Calculations on hexagonal Ta2N(10-10) (P-31m) with DFT (r2SCAN) yield a γ_surf of 3.00 J/m^2.
Calculations on NbW2B(210) (P42/n) with DFT (r2SCAN) yield an E_vac − E_F of 3.80 eV.
Calculations on Ba2Mg4Ge3 (P-62m) with DFT (r2SCAN) yield a shear modulus μ of 31 GPa and a modulus of elasticity of 76 GPa.
Calculations on Yb2ScTaO6 (P-1) with DD-RSH-CAM with spin-orbit coupling yield a computed band gap of 2.14 eV.